Computed values

the W/o-Hf0.5Zr0.5O2/W stack in short circuit ((001)-oriented Pca2_1 film, (110)-oriented metal) (8 cation planes thick, ordered alloy, bcc W strained to fit the film, abrupt single-domain model, polarization counted from cubic fluorite, with Ti in place of all the outermost cations at its top interface, polarized toward the top interface) was studied in TASK on r2SCAN+rVV10 geometries (remark: not checked against measurements), where its shift in the top-electrode electron injection barrier, referenced to the stoichiometric interface equals 0.21 eV.
Within r2SCAN+rVV10, a shorted capacitor of polar (Pca21) Hf0.5Zr0.5O2 (001) between Ti-ended TiN(111) electrodes (8 cation planes thick, ordered alloy, rock-salt TiN strained to fit the film, abrupt single-domain model, polarization counted from cubic fluorite, with La in place of all the outermost cations and 1/2 O removed for each outermost cation at its top interface, polarized away from the top interface) (remark: not checked against measurements; the film became distorted at an interface; the reference film became distorted at an interface) is found to have a shift in the top-electrode electron injection barrier, referenced to the stoichiometric interface of 0.86 eV.